{"compound": "N at the Σ11 (113)[1-10] STGB of Rh (fcc)", "system": "interstitial, 2.78 solute atoms per nm²", "method": "DFT-r2SCAN", "minimum N-Rh distance [Å]": 1.91, "QTAIM (Bader) atomic charge of the N solute [e]": -0.87, "Δδn (normal expansion, relative to clean GB) [Å]": 0.15}